Calculated properties

CdCeCsSe₃ in Cmcm; r2SCAN+rVV10; bulk modulus 24 GPa